Calculated properties

Formula & Symmetry & System & observed & Functional & Remark & net magnetization [μB per atom] \\
\hline
VAu$_2$ & No. 63 & +2.4% (010) biaxial strain & - & vdW-DF2 & - & 0.00 \\
NbFe$_3$ & No. 221 & - & - & DFT-PBEsol & - & 0.71 \\
CsFeSb & No. 129 & pressure: 4 GPa & - & DFT-PBEsol & - & 0.00 \\
Fe$_5$Co$_6$Pb & No. 71 & - & - & DFT-HSE06 & - & 2.17 \\
Mg$_4$CuO$_5$ & No. 87 & - & - & DFT-PBEsol & - & 0.03 \\
W$_2$FeB$_2$ & No. 127 & +1.5% uniaxial deformation along [001], cell otherwise fixed & - & TPSS & - & 0.36 \\
TaRuCoNi & No. 47 & - & - & r2SCAN+SOC & - & 0.36 \\
Li$_2$Cu$_2$CrTe$_4$ & No. 12 & - & - & DFT-PBEsol & - & 0.31 \\
SrNi$_2$O$_6$ & No. 162 & at the lattice parameters of SrPt$_2$O$_6$ & - & DFT-PBEsol & - & 0.22 \\
Ag$_3$VSe$_4$ & No. 46 & - & - & DFT-r2SCAN & - & 0.06 \\
PtMn & P4/mmm & +3% biaxial strain in the (100) plane & - & DFT (LDA) & - & 0.00 \\
Fe$_6$Cu$_3$PdNi$_2$ & No. 123 & -0.75% (001) biaxial strain & - & HISS & - & 1.68 \\
LuV$_2$O$_6$ & No. 12 & - & - & BEEF-vdW & - & 0.11 \\
V2MoO6 & P-31m & - & - & BLYP+SOC & - & 0.44 \\
KAgMnCl6 & P312 & - & - & DFT-HSE06 & - & 0.33 \\
In$_5$MnPt$_6$ & No. 71 & - & - & DFT-PBEsol & - & 0.35 \\
CaScMn$_2$Ge$_2$ & No. 164 & - & - & DFT-r2SCAN & - & 1.23 \\
Tl2CaMn2Te4 & C2/m & - & - & r2SCANh & - & 0.00 \\
CoFe & No. 67 & +3.38% shear deformation between [010] and [100] & unstrained CoFe (phase not stated): saturation moment per atom 2.4 μB (293 K) & DFT (LDA) & - & 2.02 \\
Rh7Ni5 & Pmm2 & - & - & DFT-PBEsol & - & 0.37 \\
MnBSbO & No. 26 & - & - & DFT-HSE06 & - & 0.00 \\
Sc$_2$CrMnCSi$_2$ & No. 8 & Cm site ordering, fraction of unlike pairs = 33% & - & AM05 & - & 0.11 \\
Mn$_2$CuAu$_3$ & No. 65 & - & - & mTASK & - & 0.00 \\
Rb2MnBr4 & I4/mmm & - & - & DFT (LDA) & not the ground state & 0.71 \\